Calculated properties

tetragonal RbIn(OH)4 [No. 82]
functional: r2SCAN meta-GGA
net moment: 0.00 μB/atom

orthorhombic KInClF3 [No. 63]
functional: r²SCAN+rVV10
net moment: 0.00 μB/atom

tetragonal CsPt2Sb2 [No. 139]
functional: r²SCAN+rVV10
net moment: 0.00 μB/atom

orthorhombic AcTc4Si2 [No. 65]
functional: DFT (PBE)
net moment: 0.00 μB/atom